Simulation summary

compound	space group	case	functional	result
Sr2CaO3	P-3m1	-	OFR2	cell volume per atom 15.8 Å3/atom
TaVSi2SbP	P4mm	-	GGA-PBEsol	computed bandgap energy 0.00 eV
Mg3InN3	P4/mmm	-	DFT-LDA	formation enthalpy -0.72 eV/atom
Cs2CdS2	Ibam	+0.8% biaxial strain in the (010) plane	GGA-PBEsol	cell volume per atom 34.1 Å3/atom